First-principles data

a-InGaZnO (In:Ga:Zn = 4:2:3), nearest metal to an H on metal at an O vacancy holding one H (charge -1; with two electrons trapped on metals); r2SCAN ΔSCF (remark: not checked against measurements; a learned potential made the glass; without the cell's charged background, about 0.2 eV higher per unit of positive charge; most sites may ionize in a larger cell; most sites are probably less stable than at charge +1); mean Zn 2p core-level binding-energy shift over 5 Zn sites (relative to the Zn mean in the defect-free film) -0.14 eV; minimum Zn 2p core-level binding-energy shift over 5 Zn sites (relative to the Zn mean in the defect-free film) -0.34 eV; highest zinc 2p binding-energy shift among the 5 sites occupied by zinc, with that element's mean in the defect-free film taken as zero 0.17 eV
amorphous InZnO_x (In/Zn = 2/1), Zn atom (neighbours O at 1.85, 1.92, 2.01 and 2.48 Å; nearest metal Zn at 2.98 Å; 1.92 Å from the defect) at an O vacancy (charge +2; the missing O was bonded to 3 In and 1 Zn; nearest metals Zn at 1.9 Å, In at 2.3 Å, In at 2.6 Å, In at 2.7 Å and In at 3.2 Å); r2SCAN ΔSCF (remark: not checked against measurements; a learned potential made the glass; without the cell's charged background, about 0.2 eV higher per unit of positive charge); Zn 2p XPS binding energy shift vs. the mean over Zn atoms in the defect-free film 0.54 eV
amorphous In-Ga-Zn oxide (In:Ga:Zn = 5:1:6), Zn atom (neighbours O at 1.88, 1.94 and 2.11 Å; H at 1.62 Å; nearest metal Zn at 2.72 Å; 1.62 Å from the defect) at interstitial H (charge -1; as H on metal; nearest metals Zn at 1.6 Å, In at 2.0 Å, Zn at 3.0 Å, Ga at 3.1 Å and Zn at 3.2 Å); HSE06 ΔSCF on r2SCAN geometries (remark: not checked against measurements; a learned potential made the glass; usually not the lowest form at this charge; without the cell's charged background, about 0.2 eV higher per unit of positive charge); Zn 2p XPS binding energy shift vs. the mean over Zn atoms in the defect-free film 0.06 eV
amorphous InZnO_x (In/Zn = 1/3), Zn atom (with a share of the trapped electrons; neighbours O at 2.00, 2.01 and 2.28 Å; nearest metal Zn at 2.59 Å; 1.69 Å from the defect) at an O vacancy (charge 0; the missing O was bonded to 1 In and 3 Zn; nearest metals Zn at 1.7 Å, Zn at 1.9 Å, In at 2.2 Å, Zn at 2.4 Å and Zn at 3.1 Å); LAK ΔSCF on r2SCAN geometries (remark: not checked against measurements; a learned potential made the glass; it may ionize in a larger cell); Zn 2p XPS binding energy shift vs. the mean over Zn atoms in the defect-free film -0.07 eV
amorphous In-Ga-Zn oxide (In:Ga:Zn = 2:2:1), Zn atom (neighbours O at 1.95, 1.98, 2.02 and 2.10 Å; nearest metal Ga at 2.97 Å; 3.84 Å from the defect) at interstitial H (charge +1; as a hydroxyl; nearest metals Ga at 2.4 Å, In at 2.5 Å, Ga at 2.5 Å, Zn at 2.6 Å and Ga at 2.9 Å); r2SCAN ΔSCF (remark: not checked against measurements; a learned potential made the glass; without the cell's charged background, about 0.2 eV higher per unit of positive charge); Zn 2p XPS binding energy shift vs. the mean over Zn atoms in the defect-free film 0.68 eV
InGaZnO₄ quenched into the amorphous state at 270 K ps⁻¹, Zn atom (neighbours O at 1.98, 2.07, 2.12 and 2.17 Å; H at 1.73 Å; nearest metal Zn at 2.78 Å; 1.73 Å from the defect) at interstitial H (charge -1; as H on metal; nearest metals Zn at 1.7 Å, In at 1.9 Å, Zn at 2.6 Å, Ga at 2.8 Å and Ga at 3.0 Å); LAK ΔSCF on r2SCAN geometries (remark: not checked against measurements; a learned potential made the glass; usually not the lowest form at this charge; without the cell's charged background, about 0.2 eV higher per unit of positive charge); Zn 2p XPS binding energy shift vs. the mean over Zn atoms in the defect-free film 0.25 eV
a-InGaZnO (In:Ga:Zn = 1:1:2), Zn atom (neighbours O at 1.89, 1.91 and 1.98 Å; H at 1.67 Å; nearest metal Zn at 3.06 Å; 1.67 Å from the defect) at interstitial H (charge -1; as H on metal; nearest metals Zn at 1.7 Å, In at 1.9 Å, Zn at 2.7 Å, Ga at 2.9 Å and Zn at 3.4 Å); r2SCAN ΔSCF (remark: not checked against measurements; a learned potential made the glass; usually not the lowest form at this charge; includes a lasting rearrangement of the glass; without the cell's charged background, about 0.2 eV higher per unit of positive charge); Zn 2p XPS binding energy shift vs. the mean over Zn atoms in the defect-free film -0.04 eV
amorphous GaZnO_x (Ga/Zn = 1/2), Zn atom (neighbours O at 1.92, 1.99 and 2.02 Å; H at 1.64 Å; nearest metal Zn at 2.90 Å; 1.64 Å from the defect) at interstitial H (charge -1; as H on metal; nearest metals Zn at 1.6 Å, Zn at 1.7 Å, Zn at 2.9 Å, Ga at 3.0 Å and Zn at 3.2 Å); r2SCAN ΔSCF (remark: not checked against measurements; a learned potential made the glass; usually not the lowest form at this charge; without the cell's charged background, about 0.2 eV higher per unit of positive charge); Zn 2p XPS binding energy shift vs. the mean over Zn atoms in the defect-free film 0.31 eV
a-InGaZnO (In:Ga:Zn = 1:2:1), Zn atom (neighbours O at 1.91, 1.94 and 2.00 Å; H at 1.71 Å; nearest metal Ga at 2.86 Å; 1.71 Å from the defect) at an O vacancy holding two H (charge +2; as one H on metal and a hydroxyl; the missing O was bonded to 1 Ga and 3 Zn; nearest metals Zn at 1.8 Å, Zn at 1.9 Å, Zn at 2.1 Å, Ga at 2.4 Å and In at 3.4 Å); HSE06 ΔSCF on r2SCAN geometries (remark: not checked against measurements; a learned potential made the glass; without the cell's charged background, about 0.2 eV higher per unit of positive charge); Zn 2p XPS binding energy shift vs. the mean over Zn atoms in the defect-free film 0.41 eV
a-InGaZnO (In:Ga:Zn = 3:1:1), Zn atom (neighbours O at 1.89, 1.91 and 1.97 Å; nearest metal In at 2.92 Å; 2.59 Å from the defect) at an O vacancy (charge +2; the missing O was bonded to 1 In and 3 Zn; nearest metals Zn at 2.2 Å, Zn at 2.6 Å, In at 2.7 Å, Zn at 2.7 Å and Zn at 3.3 Å); HSE06 ΔSCF on r2SCAN geometries (remark: not checked against measurements; a learned potential made the glass; without the cell's charged background, about 0.2 eV higher per unit of positive charge); Zn 2p XPS binding energy shift vs. the mean over Zn atoms in the defect-free film 1.05 eV
a-InGaZnO (In:Ga:Zn = 2:1:3), Zn atom (neighbours O at 1.96, 1.99 and 2.08 Å; H at 1.61 Å; nearest metal Zn at 2.89 Å; 1.61 Å from the defect) at an O vacancy holding one H (charge -1; as H on metal; the missing O was bonded to 1 In and 2 Zn; nearest metals Zn at 1.9 Å, Zn at 2.2 Å, In at 2.4 Å, In at 2.8 Å and Zn at 3.1 Å); LAK ΔSCF on r2SCAN geometries (remark: not checked against measurements; a learned potential made the glass; it may ionize in a larger cell; metals trap two of the electrons, and in HSE06 such forms are almost never as stable as charge +1; without the cell's charged background, about 0.2 eV higher per unit of positive charge); Zn 2p XPS binding energy shift vs. the mean over Zn atoms in the defect-free film 0.31 eV
amorphous GaZnO_x (Ga/Zn = 1/5), nearest metal to an H on metal at an O vacancy holding one H (charge -1; with two electrons trapped on metals); HSE06 ΔSCF on r2SCAN geometries (remark: not checked against measurements; a learned potential made the glass; without the cell's charged background, about 0.2 eV higher per unit of positive charge; some sites may ionize in a larger cell; most sites are probably less stable than at charge +1); mean Zn 2p core-level binding-energy shift over 5 Zn sites (relative to the Zn mean in the defect-free film) 0.02 eV; minimum Zn 2p core-level binding-energy shift over 5 Zn sites (relative to the Zn mean in the defect-free film) -0.40 eV; highest zinc 2p binding-energy shift among the 5 sites occupied by zinc, with that element's mean in the defect-free film taken as zero 0.43 eV
wurtzite ZnO in P63mc, Sc on Zn's site, charge +1, atom: Zn with 4 O at 1.95 to 2.02 Å, 3.2 Å from the defect; HSE06 ΔSCF on r2SCAN geometries (remark: such values missed their lab check, which had only other elements); binding-energy shift of the Zn 2p photoemission peak from its position in the defect-free material 0.54 eV
amorphous InZnO_x (In/Zn = 1/1), Zn atom (neighbours O at 1.96, 1.97 and 1.98 Å; H at 1.76 Å; nearest metal Zn at 2.76 Å; 1.76 Å from the defect) at an O vacancy holding one H (charge +1; as H on metal; the missing O was bonded to 1 In and 3 Zn; nearest metals Zn at 1.7 Å, In at 2.2 Å, Zn at 2.4 Å, Zn at 2.5 Å and In at 3.3 Å); r2SCAN ΔSCF (remark: not checked against measurements; a learned potential made the glass; without the cell's charged background, about 0.2 eV higher per unit of positive charge); Zn 2p XPS binding energy shift vs. the mean over Zn atoms in the defect-free film 0.10 eV
a-InGaZnO (In:Ga:Zn = 1:3:6), nearest metal to an H on metal at an O vacancy holding one H (charge -1; with two electrons trapped on metals); r2SCAN ΔSCF (remark: not checked against measurements; a learned potential made the glass; without the cell's charged background, about 0.2 eV higher per unit of positive charge; some sites may ionize in a larger cell; some sites include a lasting rearrangement of the glass; most sites are probably less stable than at charge +1); mean Zn 2p core-level binding-energy shift over 4 Zn sites (relative to the Zn mean in the defect-free film) -0.09 eV; minimum Zn 2p core-level binding-energy shift over 4 Zn sites (relative to the Zn mean in the defect-free film) -0.31 eV; highest zinc 2p binding-energy shift among the 4 sites occupied by zinc, with that element's mean in the defect-free film taken as zero -0.01 eV
amorphous HfO₂/amorphous In₃GaZn₂O₈ heterostructure, Zn atom (bonded to 3 O at 1.98 to 2.13 Å and 1 Ga at 2.48 Å; 3.0 Å from the defect's centre; 1.3 Å into the amorphous In3GaZn2O8 from the interface) at an O vacancy with added H (charge +1; 0.4 Å into the amorphous HfO2 from the interface) in a stack; PBEsol ΔSCF on HSE06 geometries (remark: atoms' shifts narrowly missed their lab check; one small model of the interface; atoms move off their sites; the passivant doesn't stay bonded at the defect); Zn 2p chemical shift relative to the same atom in the absence of the defect 0.38 eV; initial-state term of ΔE_B(Zn 2p) relative to the same atom in the defect-free model 0.83 eV; core-hole screening contribution to the Zn 2p shift with respect to the same atom in the absence of the defect -0.45 eV
a-InGaZnO (In:Ga:Zn = 1:3:2), Zn atom (neighbours O at 1.96, 1.98 and 2.06 Å; H at 1.67 Å; nearest metal In at 2.92 Å; 1.67 Å from the defect) at interstitial H (charge -1; as H on metal; nearest metals Zn at 1.7 Å, In at 1.8 Å, Ga at 2.8 Å, In at 3.2 Å and Zn at 3.2 Å); r2SCAN ΔSCF (remark: not checked against measurements; a learned potential made the glass; the structure isn't a minimum in HSE06; usually not the lowest form at this charge; without the cell's charged background, about 0.2 eV higher per unit of positive charge); Zn 2p XPS binding energy shift vs. the mean over Zn atoms in the defect-free film 0.19 eV
a-InGaZnO (In:Ga:Zn = 5:1:3), Zn atom (neighbours O at 1.82, 1.84 and 1.99 Å; nearest metal Ga at 2.78 Å; 2.66 Å from the defect) at an O vacancy (charge +2; the missing O was bonded to 1 Ga and 2 Zn; nearest metals Zn at 2.4 Å, Ga at 2.5 Å, Zn at 2.7 Å, Zn at 3.0 Å and Zn at 3.4 Å); r2SCAN ΔSCF (remark: not checked against measurements; a learned potential made the glass; includes a lasting rearrangement of the glass; without the cell's charged background, about 0.2 eV higher per unit of positive charge); Zn 2p XPS binding energy shift vs. the mean over Zn atoms in the defect-free film 0.80 eV
amorphous HfO₂/amorphous InGa₃Zn₂O₈ heterostructure, Zn atom (bonded to 4 O at 1.88 to 2.13 Å; 2.2 Å from the defect's centre; 4.3 Å into the amorphous InGa3Zn2O8 from the interface) at an O vacancy (charge +2; 2.5 Å into the amorphous InGa3Zn2O8 from the interface) in a stack; PBEsol ΔSCF on HSE06 geometries (remark: atoms' shifts narrowly missed their lab check; one small model of the interface; includes a wider rearrangement of the stack); Zn 2p chemical shift relative to the same atom in the absence of the defect 0.93 eV; initial-state term of ΔE_B(Zn 2p) relative to the same atom in the defect-free model 0.94 eV; core-hole screening contribution to the Zn 2p shift with respect to the same atom in the absence of the defect -0.01 eV
amorphous InZnO_x (In/Zn = 1/5), Zn atom (neighbours O at 1.90, 1.96 and 2.03 Å; H at 1.66 Å; nearest metal Zn at 2.71 Å; 1.66 Å from the defect) at interstitial H (charge -1; as H on metal; nearest metals Zn at 1.7 Å, Zn at 1.9 Å, In at 2.5 Å, Zn at 2.6 Å and Zn at 2.7 Å); r2SCAN ΔSCF (remark: not checked against measurements; a learned potential made the glass; usually not the lowest form at this charge; without the cell's charged background, about 0.2 eV higher per unit of positive charge); Zn 2p XPS binding energy shift vs. the mean over Zn atoms in the defect-free film -0.36 eV
a-InGaZnO (In:Ga:Zn = 1:1:4), Zn atom (neighbours O at 1.88, 2.01 and 2.02 Å; H at 1.63 Å; nearest metal Zn at 2.72 Å; 1.63 Å from the defect) at an O vacancy holding one H (charge -1; as H on metal; the missing O was bonded to 1 Ga and 2 Zn; nearest metals Zn at 1.6 Å, Zn at 1.7 Å, Zn at 2.1 Å, Zn at 2.2 Å and Zn at 3.3 Å); LAK ΔSCF on r2SCAN geometries (remark: not checked against measurements; a learned potential made the glass; it may ionize in a larger cell; metals trap two of the electrons, and in HSE06 such forms are almost never as stable as charge +1; includes a lasting rearrangement of the glass; without the cell's charged background, about 0.2 eV higher per unit of positive charge); Zn 2p XPS binding energy shift vs. the mean over Zn atoms in the defect-free film 0.18 eV
a-InGaZnO (In:Ga:Zn = 2:1:1), Zn atom (neighbours O at 1.90, 1.95 and 2.02 Å; H at 1.68 Å; nearest metal Zn at 2.63 Å; 1.68 Å from the defect) at interstitial H (charge -1; as H on metal; nearest metals Zn at 1.7 Å, Zn at 1.7 Å, In at 2.5 Å, Ga at 3.0 Å and Zn at 3.2 Å); LAK ΔSCF on r2SCAN geometries (remark: not checked against measurements; a learned potential made the glass; usually not the lowest form at this charge; without the cell's charged background, about 0.2 eV higher per unit of positive charge); Zn 2p XPS binding energy shift vs. the mean over Zn atoms in the defect-free film -0.57 eV